Simulation summary

reaction W(Cp)* + O* → W(cyclo[CCHCHCHCH])* + OH* on W(110) by RPBE//rev-vdW-DF2 (remark: this method puts whole depositions too far uphill) => ΔE_rxn (species adsorbed separately) 1.61 eV
reaction chain-C6* → 2 CCC* on Co/Si-terminated CoSi(100), chain-C6: a chain of bare carbon atoms by optB88-vdW//rev-vdW-DF2 (remark: not checked against measurements) => ΔE_rxn (species adsorbed separately) 0.48 eV
the reaction Co(EtCp)2* → Co(cyclo[C(CHCH3)CHCHCHCH])(EtCp)* + H* on Al/Co-terminated CoAl(110) by rev-vdW-DF2 (remark: this method puts whole depositions too far uphill) => ΔE_rxn (species adsorbed separately) -0.79 eV
*H2O2 + *Cl → *OOH + *HCl on Ir(111) by RPBE//rev-vdW-DF2 (remark: not checked against measurements) => ΔE_rxn (species adsorbed separately) 0.96 eV